Calculated properties

According to r2SCAN meta-GGA, the (11-20) ordered W0.5Mo0.5N surface (space group P3m1) (5.6 Å film) (remark: doubtful: it includes the strain energy of another functional's geometry) has a surface energy σ of 2.50 J m-2.
According to PET-MAD-S 1.6 (machine-learned potential), La3Pt3InGa2 (space group Amm2) has a transverse sound velocity v_t of the polycrystalline aggregate of 1.710 km s⁻¹ and a Debye temperature from elastic wave velocities of 201.9 K.
According to DFT (PBEsol), Ga(Si) (5-fold site) in Pt2LaSi2 (space group Cmme) (1 in 12) has an average DOS within approximately ±0.4 eV of the Fermi level of 0.502 states/eV per atom.
In the lab, the (001) surface of Au (Fm-3m) shows a work function of 5.47 eV (fcc, single crystal, (001) face). According to r2SCAN meta-GGA, the (001) Au surface (space group Fm-3m) (8.3 Å film) has a work function Φ of 5.05 eV.
According to HSE06@PBE, AlGa2Sb2As (space group Cm) has a theoretical E_g of 0.71 eV.
At the DFT (PBE) level, ZnNiLa2Sb4 (space group P-4m2) shows an average DOS within approximately ±0.4 eV of the Fermi level of 0.393 states/eV per atom.
According to DFT (PBE), spinel MgIn2O4 (space group Fd-3m) has a formation enthalpy of -1.80 eV/atom.
At the DFT (PBE) level, W(Ta) (site 2 of 2) in Nb2Ta2AsP3 (space group C2) (1 in 8) (remark: doubtful: it includes the strain energy of another functional's geometry) shows a substitutional energy of 1.17 eV.